First-principles data

MACE-MPA-0 (machine-learned potential) run on AcBa2I2LaO4 [Amm2] finished: Hill shear modulus = 15.63 GPa, isotropic Young's modulus in the Voigt–Reuss–Hill (VRH) scheme = 41.02 GPa, maximum zone-centre vibrational frequency of the computational cell = 504.1 cm^-1, BaAcO2I–BaLaO2I mixing energy (I4mm endmembers as reference) = -2.360 meV/atom, polycrystalline Poisson's ratio ν (Hill average) = 0.312, aggregate compressional wave velocity VP = 3.132 km s⁻¹
DFT-PBEsol run on AlBiO3 (001) surface [Pcca], 4.9 Å film finished: surface formation energy = 0.97 J m⁻²